Simulation summary

C4 O1 Ti5 in R-3m by DFT-r2SCAN (remark: metallic, and in good metals electrons carry most of the heat) -> Wiedemann–Franz estimate of κ_e at T = 300 K 9.9 W/m·K, ratio of bulk to shear moduli (K/G) 1.45, longitudinal speed of sound 9.76 km s⁻¹, transverse elastic wave velocity v_t 5.85 km s⁻¹, mean sound velocity v_m 6.47 km s⁻¹, Θ_D 891 K, κ_min 2.6 W/m·K
K2 O6 S2 in P321 by DFT-r2SCAN -> calculated band gap 6.01 eV
C6H12N6O10Zn in P-1 by r2SCAN+rVV10 -> hull distance 422 meV atom⁻¹, cohesive energy E_c 4.27 eV per atom, mass per unit volume 2.07 g/cc
Au2 Ba2 Cu1 in C2/m by DFT-r2SCAN -> ΔE_f -0.58 eV per atom
C12H10Na2O6P2 in C2/c by r2SCAN+rVV10 -> conduction-band density-of-states effective mass 10 m_0, 300 K effective density of conduction-band states N_C 8e+20 per cm³, E_CB2 − E_CB1 0.00 eV, hole mass 17 m_0, m_dh* 9.5 m_0, N_v at 300 K 7.3e+20 per cm³
ordered LaGe0.5Si0.5 in Amm2 by DFT-r2SCAN -> reflectance (λ = 450 nm) 42 %, reflectance (λ = 550 nm) 44 %, reflectance (λ = 633 nm) 45 %, reflectance (λ = 650 nm) 45 %
As1 Rh1 Th1 in P63mc by DFT-r2SCAN -> N(E_F) with SOC 0.17 per eV per atom
Cs1 Ge1 K1 S1 Se2 in C2/m by r2SCAN+rVV10 -> average Bader volume per Cs atom 39.0 Å³, average Bader volume per K atom 22.8 Å³, average Bader volume per Ge atom 14.9 Å³, average Bader volume per Se atom 43.0 Å³, average Bader volume per S atom 34.0 Å³
Br1 Li7 N2 in Cmmm by DFT-r2SCAN -> 2p orbital population per N atom (occupied states) 5.0, centre of gravity of the occupied N 2p states with respect to the top of the valence band -0.73 eV, 4p orbital population per Br atom (occupied states) 5.6, centre of gravity of the occupied Br 4p states with respect to the top of the valence band -4.40 eV
B1 C1 Co2 La1 in Cmcm by DFT-r2SCAN -> principal EFG component V_zz at the La site -14.4 ×10²¹ V/m², asymmetry parameter η of the La EFG tensor 0.47, modulus of the lanthanum nuclear quadrupole coupling e²Qq/h 71.7 MHz, position of the highest-frequency peak in the lanthanum NQR spectrum 15.0 MHz, principal EFG component V_zz at the Co site 2.66 ×10²¹ V/m², asymmetry parameter η of the Co EFG tensor 0.53
Ca2 Ga1 Zn1 in Amm2 by DFT-r2SCAN -> bulk resistivity times mean free path along the axis where the product is largest 35.8 ×10⁻¹⁶ Ω m²
Pt1 S2 Se3 Y6 in C2/m by DFT-r2SCAN -> L* value 67, a* 5, b* value 27, CIE 1976 a,b chroma 27
Cl5 Cs1 Mn1 Zn1 in C2/c by r2SCAN+U+rVV10 -> modulus of the zinc nuclear quadrupole coupling e²Qq/h 3.05 MHz, position of the highest-frequency peak in the zinc NQR spectrum 0.876 MHz, principal EFG component V_zz at the Mn site -5.16 ×10²¹ V/m², asymmetry parameter η of the Mn EFG tensor 0.91, modulus of the manganese nuclear quadrupole coupling e²Qq/h 41.2 MHz, position of the highest-frequency peak in the manganese NQR spectrum 11.0 MHz
RbMoF6 in Immm by r2SCAN+U -> magnetic moment per atom 0.12 μB per atom
BaSbAs in Amm2 by r2SCAN+rVV10 -> interband part of Im ε(ω) at a photon energy of 0.5 eV 38, interband part of Im ε(ω) at a photon energy of 0.75 eV 40, interband part of Im ε(ω) at a photon energy of 1 eV 19, interband part of Im ε(ω) at a photon energy of 1.25 eV 17, interband part of Im ε(ω) at a photon energy of 1.5 eV 21, interband part of Im ε(ω) at a photon energy of 2 eV 9.5
Al1 F6 Mn1 Tl1 in P312 by DFT-HSE06 -> calculated smallest valence-to-conduction band separation at the same k-point 5.64 eV, calculated band-gap energy (incl. SOC) 5.25 eV
Ag1 Al1 in P4/nmm by DFT-r2SCAN -> unscreened intraband plasma energy 7.27 eV, lowest unscreened intraband plasma energy over electric-field directions 6.28 eV, lowest plasmon excitation energy 11.95 eV, quasi-static Q_LSPR (−ε_1/ε_2) at 633 nm 0.71, solar absorptivity of the opaque material 27 %, light transmittance τ_v of a 10 nm layer 20 %
Au4 Ga2 Zn1 in R-3m by DFT-r2SCAN -> principal EFG component V_zz at the Ga site 1.03 ×10²¹ V/m², asymmetry parameter η of the Ga EFG tensor 0.00, modulus of the gallium nuclear quadrupole coupling e²Qq/h 4.27 MHz, position of the highest-frequency peak in the gallium NQR spectrum 2.14 MHz
Ag2 Mg1 Sb1 Se4 in I-4 by r2SCAN+rVV10 -> magnetic moment on the antimony atom 0.05 μB, magnetic moment on the selenium atom 0.08 μB
Cr3 Sc2 Si4 in P41212 by DFT-r2SCAN (remark: metallic, and in good metals electrons carry most of the heat) -> ratio of bulk to shear moduli (K/G) 1.06, longitudinal speed of sound 7.35 km s⁻¹, transverse elastic wave velocity v_t 4.75 km s⁻¹, mean sound velocity v_m 5.21 km s⁻¹, Θ_D 637 K, κ_min 1.6 W/m·K
Ca1 Cs1 H4 Rb1 in I4mm by DFT-r2SCAN -> calculated band gap 3.56 eV
Ca1 K4 S12 U3 in Im-3m by DFT-HSE06 -> calculated band gap 1.26 eV
Cl5 P4 S5 Ta1 in P-1 by r2SCAN+rVV10 -> 5d orbital population per Ta atom (occupied states) 3.3, 3p orbital population per P atom (occupied states) 3.0, 3p orbital population per S atom (occupied states) 4.3, centre of gravity of the occupied S 3p states with respect to the top of the valence band -2.74 eV, 3p orbital population per Cl atom (occupied states) 5.3, centre of gravity of the occupied Cl 3p states with respect to the top of the valence band -2.64 eV
K1 O12 P4 Sm1 in C2/c by DFT-r2SCAN -> ratio of bulk to shear moduli (K/G) 1.16, longitudinal speed of sound 4.60 km s⁻¹, transverse elastic wave velocity v_t 2.92 km s⁻¹, mean sound velocity v_m 3.21 km s⁻¹, Θ_D 402 K, κ_min 1.0 W/m·K
Ba1 In2 Pt1 in Cmcm by DFT-r2SCAN -> width of the hyperbolic region 0.00 eV, average interband dielectric loss factor ε″ over the 800–2500 nm band 31
RbMnIBr2 in P21/m by r2SCAN+U+rVV10 -> conduction-band density-of-states effective mass 1.1 m_0, 300 K effective density of conduction-band states N_C 2.7e+19 per cm³, separation between the lowest conduction band and the next one of the same spin 0.06 eV, hole mass 4.1 m_0, m_dh* 4.6 m_0, N_v at 300 K 2.5e+20 per cm³
Bi4 La1 Pa1 Sr2 in P2/m by r2SCAN+rVV10 -> hull distance 14 meV atom⁻¹, cohesive energy E_c 4.09 eV per atom, mass per unit volume 7.93 g/cc, formation energy with SOC -0.961 eV per atom
Y2Au3Zn6 in P-62m by DFT-r2SCAN -> N(E_F) with SOC 0.50 per eV per atom
Ni5Si in Cm by DFT-r2SCAN -> Drude plasma frequency 4.13 eV, Fermi velocity v_F (rms) 2.47 ×10⁵ m/s, product of resistivity and mean free path 8.97 ×10⁻¹⁶ Ω m², minimum unscreened plasma frequency 3.83 eV, maximum plasma frequency 4.57 eV, ρλ product along the best axis 6.83 ×10⁻¹⁶ Ω m²
Al2 In1 La5 in I4/mcm by DFT-r2SCAN -> bulk resistivity times mean free path along the axis where the product is largest 47.5 ×10⁻¹⁶ Ω m², transport spin polarisation 24 %
Pd5ZnIn2 in Pbam by DFT-r2SCAN -> 4d orbital population per Pd atom (occupied states) 9.4, DOS-weighted average of E − E_F over occupied Pd 4d states -2.96 eV, 3d orbital population per Zn atom (occupied states) 10, DOS-weighted average of E − E_F over occupied Zn 3d states -7.28 eV, 5s orbital population per In atom (occupied states) 1.2, DOS-weighted average of E − E_F over occupied In 5s states -6.17 eV
Ba3Ti4Ta4O21 in C2/c by DFT-HSE06 -> calculated band gap 3.80 eV